## HfZrO4 (space group Pc), Al on Zr's site next to W on Hf's site, polar orthorhombic phase, Hf and Zr in alternate (001) planes, charge 0, spin 1/2, about C1 symmetry, nucleus: Al with 5 O at 1.81 to 2.06 Å, part of the defect, 3.86 Å from the atom with the most spin
DD-PBE0 on HSE06 geometries results
remark: the isotropic part lacks core polarization
²⁷Al Fermi contact coupling A_iso: 0.20 MHz
axial part b of the aluminum-27 hyperfine interaction (A∥ = A_iso + 2b): 0.34 MHz

## near-interfacial nitrogen vacancy in the Si2N2O/Si(001) system, Si side of interface 1, d = 0.2 Å
HISS results
remark: one site in one model; shallow levels aren't counted; the defect moves or rebonds away from this site
energetically favored charge state with EF at the VBM of silicon: 1 e
defect charge state with the Fermi level at the Si conduction band edge: -1 e

## the aqueous equilibrium [Fe(H2O)6]³⁺ + C4H13N3 ⇌ [Fe(C4H14N3)(OH)(H2O)3]³⁺ + 2 H2O, ligand, in any protonation state: diethylenetriamine
PBE0-D3(BJ)/SMD//B3LYP-D4 with no outer waters results
remark: the same calculation in ωB97M-V/SMD missed its lab check; the method's mean absolute error on like measurements is 10.0 log units
common logarithm of the equilibrium binding constant at 25 °C: 29.7

## bare TiN(100), B atom (in BH2; bonded to 2 H, and to N and Ti of the surface) of the adsorbed product of the step BH3 → BH2* + H*, coverage 0.86 per nm²
r2SCAN ΔSCF on r2SCAN+rVV10 geometries results
remark: its lab check passed, but had no case like this; the product may have lower forms
binding energy of the B 1s photoemission line (zero at the Fermi level, calibrated using one measured line): 188.90 eV